Calculated properties

optB88-vdW//rev-vdW-DF2 run on SiBr2* on Mo(111) (remark: the same calculation in rev-vdW-DF2 missed its lab check on binding energies) finished: ΔG_ads (harmonic approximation, 200 °C, 10 Pa) = -2.39 eV, ΔG_ads (harmonic approximation, 300 °C, 10 Pa) = -2.13 eV, ΔG_ads (harmonic approximation, 400 °C, 10 Pa) = -1.88 eV